{"formula": "ordered Cs1.5Rb0.5Te", "sg": "#115", "case": "Sb-on-Te substitution, substitution level 1/8", "xc": "N12-SX", "calculated largest eigenvalue gap in the neighborhood of the Fermi level [eV]": 0.947, "calculated electronic gap between occupied and empty levels [eV]": 0.771, "net spin magnetization integrated over the cell [μ_B]": 1, "maximum site-projected spin moment [μ_B]": 0.465}
{"formula": "AgInTe2", "sg": "Pna21", "observed": "AgInTe2 (I-42d): smallest direct gap 1.12 eV (300 K, absorption)", "xc": "DFT-HSE06", "calculated smallest direct gap [eV]": 1.068}
{"formula": "cubic gadolinium oxide", "observed": "band gap 5.6 eV", "xc": "r2SCAN0", "calculated largest eigenvalue gap in the neighborhood of the Fermi level [eV]": 6.043, "calculated electronic gap between occupied and empty levels [eV]": 6.043, "maximum site-projected spin moment [μ_B]": 6.899}
{"formula": "PtAuAg2", "sg": "#166", "case": "(11-20)-oriented surface, film 7.0 angstroms in thickness", "xc": "DFT-r2SCAN", "⟨dNN⟩ [Å]": 2.748, "slab thickness between the outermost nuclei [Å]": 5.733, "minimum nearest-neighbour distance [Å]": 2.556}